{"compound": "W(110) (clean surface)", "system": "reaction MoOF4 → MoF4* + O* at a full inhibitor layer of butanethiol (bound by BuSH → C4H9S* + ½ H2; 6.1 per nm²), less one molecule per cell,, A = 1.48 nm² per cell", "method": "r²SCAN+rVV10", "remark": "the reference layer relaxed to a lower form", "Bader charge of the reacting W atom at the transition state [e]": 0.51, "Bader charge of the reacting Mo atom at the transition state [e]": 1.84, "Bader charge of the reacting O atom at the transition state [e]": -1.16}